Computed values

Q: What does r²SCAN give for the (010) surface plane of monoclinic NiPt₃W (C2/c, no. 15) (thickness t = 13.7 Å)?
A: The D(E) averaged from about 0.2 eV below to about 0.2 eV above E_F is 0.848 states/eV per atom.

Q: What does MACE-MPA-0 (machine-learned potential) give for the neutral point defect v_Y (site 1 of 4) in monoclinic AlScY₆N₈ (P2/m, no. 10) (vs. pure elements, 32 atoms/cell)?
A: The formation enthalpy is 6.9 eV.